formula  symmetry  case  theory  remark  result
Ag2Cu3Pt3  R-3m, No. 166  -  r²SCAN  -  average volume per atom 14.5 A^3/atom
Ga2PoSe4(100) slab  I4/m, No. 87  3.8 Å thin film  GGA-PBEsol  -  surface energy 0.41 J/m2
Ge4Hf2Ta3  P21/c, No. 14  neutral Ge antisite on the Ta site (14-fold site), 36-atom supercell, elemental reference states  HSE  doubtful: it includes the strain energy of another functional's geometry  defect formation enthalpy ΔHf 4.23 eV
Ti2MoFe  P4/mmm  (110) surface, 8.5 Å film  LDA  -  density of states within about 0.2 eV of the Fermi energy 1.296 states/eV per atom
BaBeHP(11-20) slab  P3m1, No. 156  17.9 Å thin film  GGA-PBEsol  -  CBM depth below vacuum 2.42 eV
AlPb2Ti5  I4/mcm, No. 140  -  GGA-PBEsol  -  density of states within about 0.4 eV of the Fermi energy 1.136 states/eV per atom; Hill-averaged shear modulus GH 61.32 GPa; VRH Young's modulus 156.1 GPa; c11 209.6 GPa; c12 86.20 GPa; c13 63.53 GPa
MnSn4Te5(110) slab  I4, No. 79  6.9 Å thin film  r²SCAN  not the ground state  mean nearest-neighbour distance 2.851 Å; vertical distance between the film's topmost and bottommost nuclei 5.045 Å; min. internuclear distance 2.749 Å
Bi3Pd12Pt  P4/mmm, No. 123  neutral vacant Pd site (site 1 of 5), simulation box of 32 atoms  MS-B86bl  -  density of states within about 0.4 eV of the Fermi energy 0.781 states/eV per atom